Computed values

## substrate-free Hf0.5Zr0.5O2 film 8 cation layers thick, cut parallel to the (011) plane of the monoclinic P21/c crystal, Hf and Zr in alternate planes, with 1 × (O replaced by NH) on each face per 38 Å² cell
PBEsol on r2SCAN+rVV10 geometries results
remark: not checked against measurements; sensitive to the arrangement of H
magnitude of the difference between its faces' vacuum levels: 0.04 eV

## substrate-free HfO2 film 6 cation layers thick, cut parallel to the (100) plane of the antipolar Pbca crystal, indexed on a 10.0 × 5.2 × 5.0 Å cell, with 2 HF taken up on each face per 26 Å² cell
r2SCAN on r2SCAN+rVV10 geometries results
remark: not checked against measurements; sensitive to the arrangement of H
magnitude of the difference between its faces' vacuum levels: 0.00 eV

## substrate-free ZrO2 film 6 cation layers thick, cut parallel to the (010) plane of the monoclinic P21/c crystal, with 2 H2O taken up on each face per 27 Å² cell
r2SCAN on r2SCAN+rVV10 geometries results
remark: not checked against measurements; sensitive to the arrangement of H
magnitude of the difference between its faces' vacuum levels: 0.55 eV